Computed values

[r²SCAN+rVV10] K2TlSeS in P2_1/m: spectral reflectance R(λ) at 450 nm = 16 %, spectral reflectance R(λ) at 550 nm = 14 %, spectral reflectance R(λ) at 633 nm = 31 %, spectral reflectance R(λ) at 650 nm = 33 %
[r²SCAN] SrLaRh2Ga4 in Amm2: spectral reflectance R(λ) at 450 nm = 48 %, spectral reflectance R(λ) at 550 nm = 49 %, spectral reflectance R(λ) at 633 nm = 54 %, spectral reflectance R(λ) at 650 nm = 56 %
[r²SCAN+rVV10] BiSbAs in Cm: spectral reflectance R(λ) at 450 nm = 74 %, spectral reflectance R(λ) at 550 nm = 68 %, spectral reflectance R(λ) at 633 nm = 65 %, spectral reflectance R(λ) at 650 nm = 65 %
[r²SCAN+rVV10] Sb3As in Pmm2: spectral reflectance R(λ) at 450 nm = 75 %, spectral reflectance R(λ) at 550 nm = 74 %, spectral reflectance R(λ) at 633 nm = 71 %, spectral reflectance R(λ) at 650 nm = 71 %
[r²SCAN] ordered Ni2Ga0.5Al0.5 in C2/m: spectral reflectance R(λ) at 450 nm = 43 %, spectral reflectance R(λ) at 550 nm = 53 %, spectral reflectance R(λ) at 633 nm = 58 %, spectral reflectance R(λ) at 650 nm = 59 %
[r²SCAN] Ca6Au5 in Immm: spectral reflectance R(λ) at 450 nm = 34 %, spectral reflectance R(λ) at 550 nm = 66 %, spectral reflectance R(λ) at 633 nm = 82 %, spectral reflectance R(λ) at 650 nm = 82 %
[r²SCAN] Pt2PdSi in Cmcm: spectral reflectance R(λ) at 450 nm = 51 %, spectral reflectance R(λ) at 550 nm = 54 %, spectral reflectance R(λ) at 633 nm = 58 %, spectral reflectance R(λ) at 650 nm = 58 %
[r²SCAN+rVV10] InAsTe3 in P2_1/m: spectral reflectance R(λ) at 450 nm = 58 %, spectral reflectance R(λ) at 550 nm = 55 %, spectral reflectance R(λ) at 633 nm = 54 %, spectral reflectance R(λ) at 650 nm = 54 %